Q: What does r2SCAN give for a V_O carrying 2 extra H atoms near the amorphous SiO2/orthorhombic HfO2(100) interface (0.3 Å into the orthorhombic HfO2 from interface 1) (remark: one site in one model; shallow levels aren't counted; the passivant doesn't stay bonded at the defect; includes a wider rearrangement of the stack; its depth differs with its charge)?
A: The favoured charge state with the Fermi level at the valence band edge of orthorhombic HfO2 is 4 e and the thermodynamically stable charge state at E_F = E_CBM of orthorhombic HfO2 is 0.00 e.